r²SCAN+rVV10 with HSE06 band edges gives Fm-3m Au(100) on I41/amd In2S3(001) (remark: this method failed a lab check: a barrier's change between two metals on one substrate) an n-type barrier height of 0.151 eV and a p-type barrier height of 1.78 eV.

r²SCAN+rVV10 with HSE06 band edges gives P-62m Pd2Si(10-10) on R-3 CaPdF6(12-32) (remark: this method failed a lab check: a barrier's change between two metals on one substrate) an n-type barrier height of 0.742 eV and a p-type barrier height of 3.69 eV.